Simulation summary

* monoclinic zirconium(IV) oxide (No. 14), Cl-F pair (Cl_O–F_i), charge +1, spin 1/2, on the O site with 3 Zr at a mean 2.09 Å, about C1 symmetry, nucleus: Zr with 7 O at 2.04 to 2.36 Å and 1 Cl at 2.92 Å, 2.18 Å from the atom with the most spin: DFT-HSE06 (remark: this charge is never the stable one; the isotropic part is numerically unsure by about 3 MHz; the isotropic part lacks core polarization) ⁹¹Zr principal hyperfine coupling constant of smallest magnitude 7.05 MHz, intermediate-magnitude principal value of the ⁹¹Zr hyperfine tensor 7.56 MHz, ⁹¹Zr hyperfine interaction tensor eigenvalue of greatest magnitude 8.76 MHz